| crystal | case | method | remark | d(Ga–O) between the attacked and leaving atoms [angstrom] | internuclear distance r between the attacked gallium and the fluorine of the attacking molecule [angstrom] | distance between the attacking molecule's fluorine and the transferring hydrogen [angstrom] | O···H distance (leaving atom to transferred atom) [angstrom] |
|---|---|---|---|---|---|---|---|
| InGaZnO4 (amorphous) | reaction Ga-O + HF → Ga-F + H-O of one molecule with one Ga-O bond, at one 1.9 Å bond picked as typical, with the attacked Ga bonded to 5 O, and the leaving O to 1 Ga and 3 In at angles of 95°, 97° and 134° to the bond, in the product | r2SCAN+rVV10 | a learned potential made the glass; other bonds change too; the molecule falls apart with no barrier; the attacked bond doesn't fully break | 2.01 | 2.07 | 3.41 | 1.02 |